Calculated properties

* Ga2AlB2Sb5 (space group Cm, #8): r²SCAN+D3(BJ) E_f 0.1 eV atom⁻¹
* AgIn2Sn (space group Cm, #8): DFT-LDA (remark: doubtful: it includes the strain energy of another functional's geometry) E_f 0.0 eV atom⁻¹
* CaGeIn4Se8 (space group R3m, #160): TM (remark: doubtful: it includes the strain energy of another functional's geometry) E_f -0.6 eV atom⁻¹
* Hf2Rh2AsP (space group P-4m2, #115): MS2 (remark: doubtful: it includes the strain energy of another functional's geometry) E_f -0.9 eV atom⁻¹
* LiAgBiAsO6 (space group R3, #146): DFT-LDA (remark: doubtful: it includes the strain energy of another functional's geometry) E_f -1.3 eV atom⁻¹
* MgYZn4 (space group P6/mmm): HSE E_f -0.3 eV atom⁻¹
* SrCuAgGeS3Se (space group P1, #1): GGA-PBEsol E_f -0.8 eV atom⁻¹
* V2MoPd (space group P4/nmm, #129): r²SCAN E_f -0.2 eV atom⁻¹
* MoTaAlC (space group P-6m2, #187): MACE-MPA-0 (machine-learned potential) E_f -0.4 eV atom⁻¹
* Ba2SrSi6 (space group R-3): vdW-DF-C09 E_f -0.5 eV atom⁻¹
* Sc2SeP (space group R3m, #160): HSE E_f -1.8 eV atom⁻¹
* BaTl2Se4 (space group Cccm, #66): HSE E_f -0.9 eV atom⁻¹
* TiRhAg2 (space group I4/mmm, #139): GGA-PBEsol E_f -0.2 eV atom⁻¹
* mercury indium selenide (space group P-42m, #111): PET-OMat-S (machine-learned potential) E_f -0.5 eV atom⁻¹
* TaNi2In (space group Fm-3m, #225): DFT-LDA E_f -0.2 eV atom⁻¹
* L10 TaIr: SCAN E_f -0.7 eV atom⁻¹
* LaIr3Pt2 (space group P6/mmm, #191): PET-OMat-S (machine-learned potential) E_f -0.5 eV atom⁻¹
* Mn5Si (space group R32, #155): WC E_f -0.2 eV atom⁻¹
* dihafnium nitride (space group R-3m, #166): WC (remark: doubtful: it includes the strain energy of another functional's geometry) E_f -1.3 eV atom⁻¹
* BaMgAu2Al2 (space group P-3m1, #164): r²SCAN E_f -0.6 eV atom⁻¹
* CsKRbBiF6 (space group R3, #146): GGA-PBEsol E_f -2.7 eV atom⁻¹
* Ba4Zn2SbAsBi2 (space group Cm, #8): GGA-PBEsol E_f -0.8 eV atom⁻¹
* K2Li4AsSb (space group Pmm2, #25): r²SCAN E_f -0.7 eV atom⁻¹
* Sc2HfGa (space group P4/mmm, #123): r²SCAN+SOC E_f -0.3 eV atom⁻¹
* Sn4SSeTe2 (space group Pmm2, #25): MS-B86bl E_f -0.3 eV atom⁻¹
* Ba2BN2I (space group R-3m, #166): r²SCAN E_f -1.6 eV atom⁻¹
* YRu2Ga2C (space group P4/mmm, #123): rMS-RPBEl E_f -0.4 eV atom⁻¹
* Sr5Te2S2Se (space group C2/m, #12): r²SCAN E_f -2.2 eV atom⁻¹
* FrBiF6 (space group R-3, #148): GGA-PBEsol E_f -2.2 eV atom⁻¹
* MgGa2Te4 (space group P-42m): HSE (remark: doubtful: it includes the strain energy of another functional's geometry) E_f -0.6 eV atom⁻¹
* In5N2P2As (space group Imm2): GGA-PBEsol E_f 0.0 eV atom⁻¹
* Ag2Al2SeS3 (space group C2, #5): MS2 E_f -0.8 eV atom⁻¹